Computed values

* Zr3NbAl2C2 in #156: WC (remark: doubtful: it includes the strain energy of another functional's geometry) enthalpy of formation -0.7 eV/atom
* Y2FeMoCSi2 in #8: DFT-LDA (remark: doubtful: it includes the strain energy of another functional's geometry) enthalpy of formation -0.7 eV/atom
* ordered In0.4Ga0.2Al0.4P in #119: GGA-PBEsol enthalpy of formation -0.4 eV/atom
* Ga2Al4N3P3 in #8: r²SCAN enthalpy of formation -0.8 eV/atom
* ordered In0.25Al0.75P0.25As0.75 in #25: MACE-MPA-0 (machine-learned potential) enthalpy of formation -0.4 eV/atom
* Fr3CuAg2P2 in C2/m: GGA-PBEsol enthalpy of formation -0.3 eV/atom
* BeCu2ZrS4 in Ama2: mBEEF (remark: doubtful: it includes the strain energy of another functional's geometry) enthalpy of formation -1.0 eV/atom
* BaGe6 in #63: HSE enthalpy of formation -0.1 eV/atom